DFT results

With r2SCAN, we obtain for Bi2CaO4 [#1] a shear modulus of 17 GPa and a Young's modulus of 43 GPa.

With r2SCAN, we obtain for ScTeS [#2] a density of 4.31 g/cm³, an energy above competing phases of 129 meV/atom and a cohesive energy of 4.58 eV/atom.

Calculations on TlPb2Mg2V3O12 [I41/acd] (temperature: 300) with r²SCAN+U yield a lattice thermal conductivity in its best direction at 300 K by the Boltzmann equation in r2SCAN+U of 0.95 W/(m K), a mean lattice thermal conductivity with one isotope of each element at 300 K by the Boltzmann equation in r2SCAN+U of 0.89 W/(m K), a share of the heat-carrying phonons' scattering that is by four-phonon collisions at 300 K by the Boltzmann equation in r2SCAN+U of 16.6 %, a free path beyond which half of the heat is carried at 300 K by the Boltzmann equation in r2SCAN+U of 1.5 nm, a lattice thermal conductivity along a at 300 K by the Boltzmann equation in r2SCAN+U of 0.95 W/(m K) and a lattice thermal conductivity along b at 300 K by the Boltzmann equation in r2SCAN+U of 0.95 W/(m K).

Calculations on LaDyTi2O5S2 [I4mm] (gap: HSE06, wavelength: 589, thickness: 500) with r²SCAN with independent particles and HSE06's gap, where absorption reaches 1 per μm (remark: 0.91 eV above the gap) yield a photon energy at which absorption reaches 1 per μm of 2.79 eV.

Calculations on Fr4SeCl2 [Cmmm] with r2SCAN yield a density of 4.56 g/cm³ and an energy above competing phases of 66 meV/atom.

With r2SCAN, we obtain for Cu2LiO3 [#9] a density of 5.35 g/cm³, an energy above competing phases of 20 meV/atom and a cohesive energy of 4.07 eV/atom.

With r2SCAN, we obtain for the (10-10) surface of Zr5Ge3 [P63/mcm] a surface energy of 2.03 J/m².

Calculations on Cu4Nb7Hf3 [#123] with r2SCAN yield a net magnetic moment of 0.02 μB per atom.

With r²SCAN+rVV10, we obtain for IrMnGd2B4 [#11] a calculated band gap of 0.00 eV.

Calculations on GaV3B8 [#191] with r2SCAN yield a net magnetic moment of 0.00 μB per atom.

Calculations on the (111) surface of MnAl12 [Im-3] with r2SCAN yield a work function of 4.26 eV.

Calculations on Th3P4-type La3S4 (spin-orbit: if heavy) with isotropic Eliashberg theory in r²SCAN yield a superconducting temperature by isotropic Eliashberg theory of 16.7 K. When it is measured, the superconducting temperature is 8.25 K (6.5e+21 carriers per cm³).

With r2SCAN, we obtain for CdTa2O6 [Pnma] a net magnetic moment of 0.00 μB per atom.

With r2SCAN, we obtain for MgGa2GeN4 [Pmn21] (temperature: 300) a lattice thermal conductivity along c at 300 K by the Boltzmann equation in r2SCAN of 97.59 W/(m K).

With r²SCAN+rVV10, we obtain for Pt2Sn2TeS [P21] a volume of 21.3 Å³ per atom.

With the Bethe-Salpeter equation (on r²SCAN's bands), we obtain for CsCl3 [#166] a binding energy of the lowest singlet exciton by the Bethe-Salpeter equation of 2.614 eV, a height of the lowest singlet exciton above the lowest triplet of 634.8 meV, a best-polarised oscillator strength of the first bright exciton of 12.9 per nm³, a total oscillator strength of the first bright exciton of 4.30 per nm³, a separation of the lowest singlet from the first that isn't dark of 1763 meV and a height of the first bright exciton above the lowest singlet of 1763 meV.